Calculated properties

When zinc blende aluminum nitride is calculated with WC (remark: doubtful: it includes the strain energy of another functional's geometry), the energy relative to the wurtzite structure is 22.30 meV/atom.

We ran PET-OMat-S (machine-learned potential) on zinc-blende GaN (space group F-43m) and found that its energy relative to the wurtzite structure is 3.26 meV/atom.